Simulation summary

When AuSbF4 (space group Cmmm) is calculated with rev-vdW-DF2, the formation energy is -1.48 eV/atom.